r2SCAN+rVV10+SOC run on Ca2PbBr6 (C2/m), sheet, 2 layers finished: electron affinity = 3.93 eV
hybrid DFT (HSE06) run on AcGaF6 (R-3m), (11-20) surface, 10.7 Å film finished: electron affinity = 2.24 eV
WC run on Mg2PbS3(11-20) (P-3m1), 9.5 Å thick finished: electron affinity = 3.81 eV
HISS run on Cd4HgS4Se(010) (Cm), 4.2 Å thick finished: electron affinity = 3.57 eV
HISS run on silicon monosulfide (Cmc2_1), freestanding sheet, 4L (remark: doubtful: this k-mesh is coarse for a metal) finished: electron affinity = 4.55 eV
DFT-LDA run on Cs2PbBr4(100) (C2/m), 18.7 Å thick finished: electron affinity = 2.92 eV
HISS+SOC run on tetragonal double perovskite Cs2AgAuCl6(100), 14.4 Å thick finished: electron affinity = 4.82 eV
DFT (r2SCAN) run on K2CdSnS4(001) (I-42m), 16.8 Å thick finished: electron affinity = 5.52 eV
hybrid DFT (HSE06) run on SrRuAlO6 (P312), (11-20) surface, 5.0 Å film finished: electron affinity = 5.96 eV
PBEsol+D3(BJ) run on InAlTe3(010) (Cc), 6.4 Å thick finished: electron affinity = 4.19 eV
HISS run on LiCl2(100) (P-1), 17.5 Å thick finished: electron affinity = 3.59 eV
HSE06+D3 run on ScBiTe3 (R3m), freestanding sheet, 2L (remark: doubtful) finished: electron affinity = 5.70 eV
hybrid DFT (HSE06) run on ScSb5Se6Te3, freestanding sheet (remark: doubtful) finished: electron affinity = 3.77 eV
WC run on ordered ZnS0.5Te0.5(11-20) (R3m), 6.1 Å thick finished: electron affinity = 3.69 eV
hybrid DFT (HSE06) run on ZnMoF6, Fe-on-Mo substitution in a sheet, 1 of 4 replaced finished: electron affinity = 7.53 eV
SCAN run on RbNaO (P4/nmm), (100) surface, 10.1 Å film finished: electron affinity = 1.17 eV